Computed values

γ''-FeN(110) surface, film thickness 10.3 Å; PBEsol (remark: doubtful); N(E) within ~0.2 eV of EF 0.734 states/eV per atom
WC-type TaC; PBEsol; N(E) within ~0.2 eV of EF 0.843 states/eV per atom; mean carrier speed at the Fermi energy 3.630 10⁵ m/s
CoCuAl₂(010) surface (Pmn2₁), film thickness 9.4 Å; PBEsol; N(E) within ~0.2 eV of EF 0.568 states/eV per atom
Ti (P6/mmm), (0001) surface, 9.3 Å film; PBEsol; N(E) within ~0.2 eV of EF 1.077 states/eV per atom
AuBiAsCl (R3m), sheet, 1 layer; vdW-DF-C09; N(E) within ~0.2 eV of EF 0.609 states/eV per atom
IrO₂(001) surface (P4₂/mnm), film thickness 4.8 Å; PBE; N(E) within ~0.2 eV of EF 1.077 states/eV per atom
hexagonal TaSi₂(0001) surface, film thickness 8.7 Å; PBEsol; N(E) within ~0.2 eV of EF 0.763 states/eV per atom
C49 TiSi₂(001) surface, film thickness 8.9 Å; rVV10 (remark: doubtful); N(E) within ~0.2 eV of EF 0.346 states/eV per atom
hcp Ru(0001) surface (P6₃/mmc), film thickness 6.4 Å; RPBE; N(E) within ~0.2 eV of EF 0.977 states/eV per atom
L12 Cu₃Pt(111) surface, film thickness 10.6 Å; PBE; N(E) within ~0.2 eV of EF 0.374 states/eV per atom
AgAl(11-20) surface (P-6m2), film thickness 8.8 Å; PBE (remark: doubtful); N(E) within ~0.2 eV of EF 0.419 states/eV per atom
Mn₂RuPtP₂(100) surface (Pmn2₁), film thickness 7.3 Å; r2SCAN; N(E) within ~0.2 eV of EF 0.557 states/eV per atom; DOS spin polarization near EF -4.03 %; maximum local spin moment 3.555 μB
MoN, (11-20) film, about 9 Å thick, with W for the outermost Mo; PBE; N(E) within ~0.2 eV of EF 0.648 states/eV per atom
CuZnSe2 (R3m), (11-20) surface, 5.9 Å film; r2SCAN+D3(BJ); N(E) within ~0.2 eV of EF 0.905 states/eV per atom
Rh, film, in (111) orientation,, around 9 angstroms thick, outermost rhodium swapped out for cobalt; PBE (remark: doubtful); N(E) within ~0.2 eV of EF 1.505 states/eV per atom
MoP (P-6m2); PBEsol; N(E) within ~0.2 eV of EF 0.384 states/eV per atom; mean carrier speed at the Fermi energy 6.309 10⁵ m/s
W₂Mo(110) surface (Cmme), film thickness 5.1 Å; PBE; N(E) within ~0.2 eV of EF 1.037 states/eV per atom
TaSSe (P63mc), sheet, 4 layers; optB86b-vdW; N(E) within ~0.2 eV of EF 0.769 states/eV per atom
Sn₂CGe(100) surface (Pmn2₁), film thickness 5.8 Å; r2SCAN; N(E) within ~0.2 eV of EF 0.616 states/eV per atom
NbW₂CrP₂ (P4mm); PBEsol; N(E) within ~0.2 eV of EF 0.544 states/eV per atom
Au (Im-3m); PBE; N(E) within ~0.2 eV of EF 0.294 states/eV per atom; mean carrier speed at the Fermi energy 13.67 10⁵ m/s
Co₂AgCu (Cm); PBEsol; N(E) within ~0.2 eV of EF 0.898 states/eV per atom; mean carrier speed at the Fermi energy 2.891 10⁵ m/s; DOS spin polarization near EF -62.86 %; maximum local spin moment 1.655 μB
ordered Sn₀.₂₅Ge₀.₇₅ (R3m); r2SCAN+rVV10; N(E) within ~0.2 eV of EF 0.037 states/eV per atom
3R-NbS₂ (R3m); rev-vdW-DF2; N(E) within ~0.2 eV of EF 0.858 states/eV per atom; mean carrier speed at the Fermi energy 2.528 10⁵ m/s